{"formula": "Ag2Ge3Br8", "sg": "C2/m", "xc": "r²SCAN+rVV10", "nearest neighbours (Ge–Br) [Å]": 2.70, "nearest neighbours (Ag–Br) [Å]": 2.81}